DFT results

- Al2 Si1 [P6_3/mmc]: r²SCAN volume 15.6 Å³/atom
- bismuth pyrotitanate (Bi2Ti2O7) [I-42d], gap: HSE06, wavelength: 589, thickness: 500: r²SCAN with spin-orbit coupling, by independent particles and with the shift to HSE06's gap, where absorption reaches 1 per μm photon energy at which absorption reaches 1 per μm with spin-orbit coupling 3.60 eV
- Cu3 Lu1 Pd1 Sn1 [R3m]: r²SCAN magnetic moment 0.00 μB/atom
- Br4 S1 Se1 Tl8 [I-4]: DD-RSH-CAM with spin-orbit coupling theoretical band gap 1.90 eV
- Na2PtO2 [Immm]: HSE theoretical band gap 3.08 eV
- Ca4 Co1 F1 Hf6 O27 Ti5 [P1]: the Bethe-Salpeter equation (on r²SCAN's bands) binding energy of the lowest singlet exciton by the Bethe-Salpeter equation 2.444 eV, separation of the lowest singlet from the first that isn't dark 2387 meV, height of the lowest singlet exciton above the lowest triplet 704.0 meV
- S4 Sc3 [Cmmm]: isotropic Eliashberg theory in r²SCAN superconducting temperature by isotropic Eliashberg theory in r2SCAN 0.0 K
- Cu7 Na14 O28 Sn2 Ti5 [C2/m]: r²SCAN+U bulk modulus 110 GPa
- Co3 Ge3 Rh1 Sn3 Te6 [R3]: r²SCAN magnetic moment 0.00 μB/atom
- Ga2 O8 Sn1 V2 [C2/m], temperature: 300: Boltzmann equation in PET-OMat, on a structure that the potential relaxed and DFT didn't share of the lattice thermal conductivity that is tunnelling between modes at 300 K by the Boltzmann equation in a learned potential 1.91 %, share of the heat-carrying phonons' scattering that is by four-phonon collisions at 300 K by the Boltzmann equation in a learned potential 4.8 %, free path beyond which half of the heat is carried at 300 K by the Boltzmann equation in a learned potential 50.2 nm, lattice thermal conductivity along a at 300 K by the Boltzmann equation in a learned potential 9.60 W/(m K), lattice thermal conductivity along b at 300 K by the Boltzmann equation in a learned potential 27.37 W/(m K), lattice thermal conductivity along c at 300 K by the Boltzmann equation in a learned potential 11.65 W/(m K)
- NaAg3Ni2O6 [R-3c], temperature: 300: r²SCAN lattice thermal conductivity in its best direction at 300 K by the Boltzmann equation in r2SCAN 15.37 W/(m K), mean lattice thermal conductivity with one isotope of each element at 300 K by the Boltzmann equation in r2SCAN 15.01 W/(m K), share of the heat-carrying phonons' scattering that is by four-phonon collisions at 300 K by the Boltzmann equation in r2SCAN 19.2 %, free path beyond which half of the heat is carried at 300 K by the Boltzmann equation in r2SCAN 30.0 nm, lattice thermal conductivity along a at 300 K by the Boltzmann equation in r2SCAN 14.34 W/(m K), lattice thermal conductivity along b at 300 K by the Boltzmann equation in r2SCAN 14.34 W/(m K)
- FeGaN2 [Pna21]: r²SCAN shear modulus 81 GPa, Young's modulus 212 GPa